DFT results

Calculations on one In atom on free-standing monolayer 1H-MoS2 with a 21.8° tilt boundary of pentagons and heptagons, with S-S bonds (at the transition state for passing through) with r²SCAN+rVV10 (remark: the spin state depends on the k-mesh) yield a Hirshfeld moment of In of 0.04 μB and a net spin moment of 3 μB.